First-principles data

Task: estimate the r²SCAN+rVV10 shifted to the HSE06 gap result for monoclinic Ba2Sr3CaTe6 [No. 12].
Answer: refractive index n (λ → ∞) 2.35, electronic dielectric constant 5.53, refractive index at 589 nm 2.54, double refraction at long wavelengths 0.004, birefringence at a wavelength of 589 nm 0.006 and lowest photon energy with direct absorption coefficient α_dir ≥ 1 μm⁻¹ 2.95 eV

Q: What does r²SCAN+rVV10 shifted to the HSE06 gap give for orthorhombic Fr2O2 [No. 71]?
A: The refractive index n (λ → ∞) is 1.81, the electronic dielectric constant is 3.28, the refractive index at 589 nm is 1.85, the double refraction at long wavelengths is 0.069, the birefringence at a wavelength of 589 nm is 0.070 and the lowest photon energy with direct absorption coefficient α_dir ≥ 1 μm⁻¹ is 3.38 eV.

Task: estimate the r²SCAN+U+rVV10 shifted to the HSE06 gap result for NaMnBr2Cl [Cmcm].
Answer: refractive index n (λ → ∞) 1.87, electronic dielectric constant 3.48, refractive index at 589 nm 1.91, double refraction at long wavelengths 0.045, birefringence at a wavelength of 589 nm 0.050 and Abbe value 31

Task: estimate the r²SCAN shifted to the HSE06 gap result for monoclinic FrAlF4·2H2O [No. 15].
Answer: refractive index n (λ → ∞) 1.46, electronic dielectric constant 2.13, refractive index at 589 nm 1.47, double refraction at long wavelengths 0.016, birefringence at a wavelength of 589 nm 0.016 and Abbe value 100

Q: What does r²SCAN+rVV10 shifted to the HSE06 gap give for monoclinic In2Te3 [No. 8]?
A: The refractive index n (λ → ∞) is 3.46, the electronic dielectric constant is 12.0, the refractive index at 589 nm is 3.96, the double refraction at long wavelengths is 0.740, the birefringence at a wavelength of 589 nm is 0.808 and the lowest photon energy with direct absorption coefficient α_dir ≥ 1 μm⁻¹ is 1.32 eV.

Task: estimate the r²SCAN+rVV10 shifted to the HSE06 gap result for Tl2LaPuS4 [P2/m].
Answer: refractive index n (λ → ∞) 2.44, electronic dielectric constant 5.94, refractive index at 589 nm 2.56, double refraction at long wavelengths 0.040, birefringence at a wavelength of 589 nm 0.061 and lowest photon energy with direct absorption coefficient α_dir ≥ 1 μm⁻¹ 2.65 eV

Q: What does r²SCAN shifted to the HSE06 gap give for hexagonal Al(IO3)3 [No. 173]?
A: The refractive index n (λ → ∞) is 1.99, the electronic dielectric constant is 3.95, the refractive index at 589 nm is 2.04, the double refraction at long wavelengths is 0.135, the birefringence at a wavelength of 589 nm is 0.149 and the Abbe value is 28.

Task: estimate the r²SCAN+U+rVV10 shifted to the HSE06 gap result for triclinic AgFe2I2Br6 [No. 2].
Answer: refractive index n (λ → ∞) 2.79, electronic dielectric constant 7.76, refractive index at 589 nm 2.19, double refraction at long wavelengths 1.638, birefringence at a wavelength of 589 nm 0.583 and lowest photon energy with direct absorption coefficient α_dir ≥ 1 μm⁻¹ 1.10 eV

Q: What does r²SCAN shifted to the HSE06 gap give for tetragonal PtVO4 [No. 109]?
A: The refractive index n (λ → ∞) is 2.89, the electronic dielectric constant is 8.36, the refractive index at 589 nm is 3.24, the double refraction at long wavelengths is 0.173, the birefringence at a wavelength of 589 nm is 0.179 and the lowest photon energy with direct absorption coefficient α_dir ≥ 1 μm⁻¹ is 2.48 eV.

Q: What does r²SCAN+rVV10 shifted to the HSE06 gap give for MgMnGa4Se8 [P-4]?
A: The refractive index n (λ → ∞) is 2.48, the electronic dielectric constant is 6.17, the refractive index at 589 nm is 2.65, the double refraction at long wavelengths is 0.002, the birefringence at a wavelength of 589 nm is 0.004 and the Abbe value is 11.

Q: What does r²SCAN shifted to the HSE06 gap give for hexagonal Tb3FeGaS7 [No. 173]?
A: The refractive index n (λ → ∞) is 2.43, the electronic dielectric constant is 5.89, the refractive index at 589 nm is 2.53, the double refraction at long wavelengths is 0.051, the birefringence at a wavelength of 589 nm is 0.071 and the lowest photon energy with direct absorption coefficient α_dir ≥ 1 μm⁻¹ is 2.86 eV.

Q: What does r²SCAN+rVV10 shifted to the HSE06 gap give for monoclinic K3Tb2TmSe6 [No. 12]?
A: The refractive index n (λ → ∞) is 2.28, the electronic dielectric constant is 5.19, the refractive index at 589 nm is 2.42, the double refraction at long wavelengths is 0.124, the birefringence at a wavelength of 589 nm is 0.171 and the Abbe value is 12.

Q: What does r²SCAN shifted to the HSE06 gap give for monoclinic LiAgGaF5 [No. 15]?
A: The refractive index n (λ → ∞) is 1.49, the electronic dielectric constant is 2.21, the refractive index at 589 nm is 1.50, the double refraction at long wavelengths is 0.006, the birefringence at a wavelength of 589 nm is 0.006 and the Abbe value is 78.

Q: What does r²SCAN shifted to the HSE06 gap with spin–orbit coupling give for trigonal Bi4In2S9 [No. 165]?
A: The refractive index n (λ → ∞) is 3.40, the electronic dielectric constant is 11.5, the refractive index at 589 nm is 4.38, the double refraction at long wavelengths is 0.067, the birefringence at a wavelength of 589 nm is 0.177 and the lowest photon energy with direct absorption coefficient α_dir ≥ 1 μm⁻¹ is 1.62 eV.

Q: What does r²SCAN shifted to the HSE06 gap give for trigonal Ba3Si6O9N4 [No. 143]?
A: The refractive index n (λ → ∞) is 1.75, the electronic dielectric constant is 3.05, the refractive index at 589 nm is 1.77, the double refraction at long wavelengths is 0.008, the birefringence at a wavelength of 589 nm is 0.008 and the Abbe value is 60.

Q: What does r²SCAN shifted to the HSE06 gap give for tetragonal CsSrHF2 [No. 123]?
A: The refractive index n (λ → ∞) is 1.56, the electronic dielectric constant is 2.44, the refractive index at 589 nm is 1.58, the double refraction at long wavelengths is 0.002, the birefringence at a wavelength of 589 nm is 0.005 and the Abbe value is 39.

Q: What does r²SCAN shifted to the HSE06 gap with spin–orbit coupling give for orthorhombic BaPb3S4 [No. 65]?
A: The refractive index n (λ → ∞) is 3.40, the electronic dielectric constant is 11.6, the refractive index at 589 nm is 3.92, the double refraction at long wavelengths is 0.023, the birefringence at a wavelength of 589 nm is 0.149 and the lowest photon energy with direct absorption coefficient α_dir ≥ 1 μm⁻¹ is 0.88 eV.

Q: What does r²SCAN+U shifted to the HSE06 gap give for monoclinic BaFe(AsO4)2 [No. 5]?
A: The refractive index n (λ → ∞) is 2.00, the electronic dielectric constant is 4.00, the refractive index at 589 nm is 2.25, the double refraction at long wavelengths is 0.431, the birefringence at a wavelength of 589 nm is 0.851 and the lowest photon energy with direct absorption coefficient α_dir ≥ 1 μm⁻¹ is 2.30 eV.

Task: estimate the r²SCAN shifted to the HSE06 gap result for orthorhombic LuYS3 [No. 63].
Answer: refractive index n (λ → ∞) 2.55, electronic dielectric constant 6.52, refractive index at 589 nm 2.73, double refraction at long wavelengths 0.088, birefringence at a wavelength of 589 nm 0.115 and lowest photon energy with direct absorption coefficient α_dir ≥ 1 μm⁻¹ 2.67 eV

Task: estimate the r²SCAN+rVV10 shifted to the HSE06 gap result for monoclinic Bi3AsSe3 [No. 11].
Answer: refractive index n (λ → ∞) 5.45, electronic dielectric constant 29.7, refractive index at 589 nm 4.01, double refraction at long wavelengths 0.443, birefringence at a wavelength of 589 nm 0.377 and lowest photon energy with direct absorption coefficient α_dir ≥ 1 μm⁻¹ 0.82 eV

Q: What does r²SCAN shifted to the HSE06 gap with spin–orbit coupling give for monoclinic Bi4Sb2S9 [No. 15]?
A: The refractive index n (λ → ∞) is 3.27, the electronic dielectric constant is 10.7, the refractive index at 589 nm is 4.36, the double refraction at long wavelengths is 0.241, the birefringence at a wavelength of 589 nm is 0.618 and the lowest photon energy with direct absorption coefficient α_dir ≥ 1 μm⁻¹ is 1.87 eV.

Task: estimate the r²SCAN+rVV10 shifted to the HSE06 gap result for triclinic C8H16CdCl4N6 [No. 2].
Answer: refractive index n (λ → ∞) 1.72, electronic dielectric constant 2.95, refractive index at 589 nm 1.74, double refraction at long wavelengths 0.077, birefringence at a wavelength of 589 nm 0.081 and Abbe value 48

Q: What does r²SCAN+rVV10 shifted to the HSE06 gap give for orthorhombic Sr5GeBi2 [No. 62]?
A: The refractive index n (λ → ∞) is 3.42, the electronic dielectric constant is 11.7, the refractive index at 589 nm is 3.85, the double refraction at long wavelengths is 0.120, the birefringence at a wavelength of 589 nm is 0.163 and the lowest photon energy with direct absorption coefficient α_dir ≥ 1 μm⁻¹ is 0.87 eV.

Q: What does r²SCAN+U shifted to the HSE06 gap give for Fe6OF11 [Amm2]?
A: The refractive index n (λ → ∞) is 1.65, the electronic dielectric constant is 2.73, the refractive index at 589 nm is 1.71, the double refraction at long wavelengths is 0.099, the birefringence at a wavelength of 589 nm is 0.147 and the lowest photon energy with direct absorption coefficient α_dir ≥ 1 μm⁻¹ is 2.75 eV.